Computed values

Crystal  Case  Method  Remark  Ga 1s binding energy shift without final-state effects, relative to the Ga average in the defect-free film [eV]  Ga 1s BE shift (initial state only, same atom, defective minus pristine) [eV]
amorphous InGaZnO₄ generated with a cooling rate of 270 K/ps  Ga atom (bonded to 4 O; 3.65 Å from the defect) at an O vacancy holding one H (charge +1; as H on metal; the missing O was bonded to 1 In, 1 Ga and 2 Zn; nearest metals Ga at 1.9 Å, In at 2.2 Å, Zn at 2.3 Å, Zn at 2.5 Å and Zn at 3.6 Å)  DFT (r2SCAN)  not checked against measurements; a learned potential made the glass; includes a lasting rearrangement of the glass; without the cell's charged background, about 0.2 eV higher per unit of positive charge; with the core hole its sign may differ  -0.15  -0.14
a-InGaO (In:Ga = 1:2)  Ga atom (bonded to 4 O; to 5 O without the defect; 3.85 Å from the defect) at an O vacancy holding two H (charge 0; as two H on metals; the missing O was bonded to 1 In and 2 Ga; nearest metals Ga at 1.9 Å, In at 2.4 Å, In at 3.1 Å, Ga at 3.3 Å and Ga at 3.4 Å)  DFT (r2SCAN)  not checked against measurements; a learned potential made the glass; includes a lasting rearrangement of the glass; with the core hole its sign may differ  0.12  0.13
amorphous Ga2O3  Ga atom (bonded to 6 O; 3.28 Å from the defect) at an O vacancy holding two H (charge 0; as two H on metals; the missing O was bonded to 3 Ga; nearest metals Ga at 1.8 Å, Ga at 1.8 Å, Ga at 2.5 Å, Ga at 3.1 Å and Ga at 3.5 Å)  DFT (r2SCAN)  not checked against measurements; a learned potential made the glass; with the core hole its sign may differ  -0.39  0.12
a-GaZnO (Ga:Zn = 1:5)  Ga atom (neighbours O at 1.81, 1.84 and 1.91 Å; H at 1.59 Å; nearest metal Zn at 2.87 Å; 1.59 Å from the defect) at an O vacancy holding two H (charge 0; as two H on metals; the missing O was bonded to 2 Ga and 1 Zn; nearest metals Ga at 1.7 Å, Zn at 1.9 Å, Ga at 2.9 Å, Zn at 3.4 Å and Zn at 3.6 Å)  DFT (r2SCAN)  not checked against measurements; a learned potential made the glass; includes a lasting rearrangement of the glass; with the core hole its sign may differ  0.23  0.23